{"compound": "Y2WN4", "space_group": "Fd-3m", "method": "r2SCAN", "magnetization M [Bohr magnetons per atom]": 0.00}
{"compound": "NiPtS2", "space_group": "Pm", "method": "r2SCAN+rVV10", "magnetization M [Bohr magnetons per atom]": 0.00}
{"compound": "ZnNbF6", "space_group": "Cmmm", "method": "r2SCAN", "magnetization M [Bohr magnetons per atom]": 0.00}
{"compound": "GdIn2O4", "space_group": "Cm", "method": "r2SCAN", "remark": "the magnetic order is undecided", "magnetization M [Bohr magnetons per atom]": 0.33}
{"compound": "LaYSiS5", "space_group": "P21/c", "method": "r2SCAN+rVV10", "magnetization M [Bohr magnetons per atom]": 0.00}
{"compound": "Mg2SbSe3F", "space_group": "P-3m1", "method": "r2SCAN+rVV10", "magnetization M [Bohr magnetons per atom]": 0.00}
{"compound": "Ba3YInSb4", "space_group": "P2_12_12_1", "method": "HSE06", "magnetization M [Bohr magnetons per atom]": 0.00}
{"compound": "Y2CoSe2F4", "space_group": "P3m1", "method": "r2SCAN+rVV10", "magnetization M [Bohr magnetons per atom]": 0.00}
{"compound": "NaMnFe3W2O12", "space_group": "R3", "method": "r2SCAN+U", "magnetization M [Bohr magnetons per atom]": 0.00}
{"compound": "Si3O5NH", "space_group": "Fmm2", "method": "r2SCAN+rVV10", "magnetization M [Bohr magnetons per atom]": 0.00}
{"compound": "Cr6CoGa3", "space_group": "P4/mmm", "method": "BEEF-vdW", "magnetization M [Bohr magnetons per atom]": 0.54}
{"compound": "Ti2GeWN6", "space_group": "Cc", "method": "r2SCAN", "magnetization M [Bohr magnetons per atom]": 0.00}
{"compound": "HgSnSe", "space_group": "Cmme", "method": "r2SCAN+rVV10", "magnetization M [Bohr magnetons per atom]": 0.00}
{"compound": "Sc2Nb3Mn9Al", "space_group": "C2", "method": "r2SCAN", "magnetization M [Bohr magnetons per atom]": 0.00}
{"compound": "MnRh2O5H", "space_group": "P63/mmc", "method": "r2SCAN", "remark": "the magnetic order is undecided", "magnetization M [Bohr magnetons per atom]": 0.00}
{"compound": "nickel tantalate", "space_group": "R3", "method": "r2SCAN+U", "magnetization M [Bohr magnetons per atom]": 0.00}
{"compound": "AlHfBO5", "space_group": "P212121", "method": "r2SCAN", "magnetization M [Bohr magnetons per atom]": 0.00}
{"compound": "NiPd2O5", "space_group": "P-3", "method": "r2SCAN+U+rVV10", "remark": "the magnetic order is undecided", "magnetization M [Bohr magnetons per atom]": 0.08}
{"compound": "Cu2Pd3Se4", "space_group": "P2_1", "method": "r2SCAN", "magnetization M [Bohr magnetons per atom]": 0.00}
{"compound": "NiFe3O5F", "space_group": "P2", "method": "r2SCAN+U", "magnetization M [Bohr magnetons per atom]": 0.00}
{"compound": "Hf4FeC3", "space_group": "P6_3/mmc", "method": "r2SCAN", "magnetization M [Bohr magnetons per atom]": 0.00}
{"compound": "Ca3MoO5", "space_group": "P3", "method": "r2SCAN", "magnetization M [Bohr magnetons per atom]": 0.00}
{"compound": "MnNi2Bi", "space_group": "C2/m", "method": "r2SCAN+rVV10", "magnetization M [Bohr magnetons per atom]": 0.69}
{"compound": "BeAl2SnN4", "space_group": "Pmn2_1", "method": "r2SCAN+rVV10", "magnetization M [Bohr magnetons per atom]": 0.00}
{"compound": "Be4BP", "space_group": "Pnma", "method": "r2SCAN", "magnetization M [Bohr magnetons per atom]": 0.00}
{"compound": "La2Nb2O7", "space_group": "Fd-3m", "method": "r2SCAN", "remark": "the magnetic order is undecided", "magnetization M [Bohr magnetons per atom]": 0.00}
{"compound": "Y2Mn3Ru3Al2B2", "space_group": "Cm", "method": "r2SCAN", "magnetization M [Bohr magnetons per atom]": 0.00}
{"compound": "AlVSiBO6", "space_group": "C2", "method": "r2SCAN+U", "magnetization M [Bohr magnetons per atom]": 0.00}
{"compound": "Sr2Mn2OSe2F2", "space_group": "I4/mmm", "method": "r2SCAN", "magnetization M [Bohr magnetons per atom]": 0.00}
{"compound": "ScMoSbO6", "space_group": "Pc", "method": "r2SCAN+rVV10", "magnetization M [Bohr magnetons per atom]": 0.00}
{"compound": "Mn3ZnN", "space_group": "P2_1/m", "method": "r2SCAN", "magnetization M [Bohr magnetons per atom]": 0.00}
{"compound": "HfZrPd6", "space_group": "R-3m", "method": "r2SCAN", "magnetization M [Bohr magnetons per atom]": 0.00}